Computed values

PBEsol run on InGa3O6 [R3], Al substituting for Ga (site 3 of 3), 1 in 12 finished: ΔE_sub = -2.77 eV
vdW-DF-cx run on MoTaN2 [P-3m1], vanadium substituting for molybdenum (site 1 of 2), 1 in 8 (remark: doubtful: it includes the strain energy of another functional's geometry) finished: ΔE_sub = -1.17 eV
vdW-DF-cx run on Nb2TaN3 [P-6m2], Bi_Nb, under +1.5% of biaxial strain in the (0001) plane, 1 in 8 (remark: doubtful: it includes the strain energy of another functional's geometry) finished: ΔE_sub = 7.15 eV
PBE run on InGaO3 [R-3], Cd substituting for Ga, 1 in 8 finished: ΔE_sub = 3.81 eV
revPBE+D3(BJ) run on Sb2Se2Te [R-3m], P_Te, 1 in 7 (remark: doubtful: it includes the strain energy of another functional's geometry) finished: ΔE_sub = 0.97 eV
PBEsol run on KCsHCl [P4mm], Se_Cl, 1 in 8 finished: ΔE_sub = 3.02 eV
LDA run on ZnGeO3 ilmenite, Ga_Zn, 1 in 8 (remark: doubtful: it includes the strain energy of another functional's geometry) finished: ΔE_sub = 0.98 eV
LDA run on 2H-MoTe2 [P63/mmc], As substituting for Te, 1 in 16 (remark: doubtful: it includes the strain energy of another functional's geometry) finished: ΔE_sub = 0.70 eV
PBEsol run on Zr3Ge3N8 [R3], Sc_Zr, 1 in 6 finished: ΔE_sub = 1.34 eV
MACE-MPA-0+D3(BJ) (machine-learned potential) run on MoWS2Se2 [P-6m2], Fe_Mo, 1 in 4 finished: ΔE_sub = 2.25 eV
PBEsol run on SnTi2CdO6 [R3], vanadium substituting for tin, 1 in 4 finished: ΔE_sub = -1.00 eV
PBE run on Zn2MgO3 [Cmc21], Ga_Zn (site 2 of 2), 1 in 8 finished: ΔE_sub = 0.08 eV
PBE+D3(BJ)-ATM run on ScAl2Ga3As6 [P31m], Mg substituting for Al, 1 in 6 (remark: doubtful) finished: ΔE_sub = 0.87 eV
PET-OMat-S (machine-learned potential) run on TiVSi4 [C2], Zr substituting for Ti, 1 in 6 finished: ΔE_sub = 0.07 eV
PBEsol run on Zn2HgCd2S5 [R3m], Cu_Zn (site 2 of 2), 1 in 8 finished: ΔE_sub = 1.74 eV
WC run on cubic AlAs, Be_Al, 1 in 27 (remark: doubtful: it includes the strain energy of another functional's geometry) finished: ΔE_sub = 1.26 eV
PBEsol run on PdPtSi [C2/m], Au_Pd, 1 in 8 finished: ΔE_sub = 1.21 eV
rev-vdW-DF2 run on PbCdSSe [P3m1], Ag substituting for Cd, 1 in 9 (remark: doubtful) finished: ΔE_sub = 1.05 eV
r2SCAN+rVV10 run on A15 SnNb3 [Pm-3n], Bi_Sn, 1 in 8 finished: ΔE_sub = 0.71 eV
PBE run on Al3Ga2InN6 [P1], Si_Ga (site 2 of 2), 1 in 4 finished: ΔE_sub = -0.05 eV
PET-OMAD-S (machine-learned potential) run on Ge7Si [R3m], P_Ge (site 3 of 7), 1 in 28 finished: ΔE_sub = 0.38 eV
PBEsol run on Cd4S3Se [R-3m], Br substituting for S (site 2 of 2), 1 in 12 finished: ΔE_sub = -0.31 eV
LDA run on Al3Ga2InP6 [Cm], Zn_Ga (site 2 of 2), 1 in 6 (remark: doubtful: it includes the strain energy of another functional's geometry) finished: ΔE_sub = 0.90 eV
PBE+D3(BJ) run on HfZrS3Se [P3m1], P substituting for Se, 1 in 4 finished: ΔE_sub = 2.09 eV
PBEsol run on AuKCl4 [P21/c], Pt_Au (site 2 of 2), 1 in 4 (remark: doubtful: it includes the strain energy of another functional's geometry) finished: ΔE_sub = 0.25 eV
SevenNet-l3i5+D3(BJ) (machine-learned potential) run on pyrite-type ZnSe2 [Pa-3], Br_Se, 1 in 16 finished: ΔE_sub = -0.17 eV
PBEsol run on Ti2CN [P4/mmm], P_C, 1 in 8 finished: ΔE_sub = 1.83 eV
r²SCAN run on Zn6S2Se3Te [Pm], P_Se (site 3 of 3), 1 in 6 finished: ΔE_sub = 1.84 eV
TPSS run on BiSbSTe2 [R3m], Br_S, 1 in 7 (remark: doubtful: it includes the strain energy of another functional's geometry) finished: ΔE_sub = 0.36 eV
r²SCAN run on Y2CdS4 [I41/amd], In substituting for Cd, 1 in 4 finished: ΔE_sub = 0.69 eV
PET-OMat-S (machine-learned potential) run on MoTaSe4 [P-6m2], W_Mo, 1 in 4 (remark: doubtful: it includes the strain energy of another functional's geometry) finished: ΔE_sub = 0.39 eV
optB88-vdW run on 2H-WS2, vanadium substituting for tungsten, under +4.5% of biaxial strain in the (0001) plane, 1 in 8 (remark: doubtful: it includes the strain energy of another functional's geometry) finished: ΔE_sub = -0.33 eV